HSE06 run on Sc2CdCs4Cl12 (R-3m), +3.38% shear strain between [11-20] and [1-100] finished: computed smallest direct gap = 4.993 eV, energy relative to the unstrained cell = 1.230 meV/atom, shear stress = 0.369 GPa
PBEsol run on CsCl-type AlPd finished: computed band gap = 0.00 eV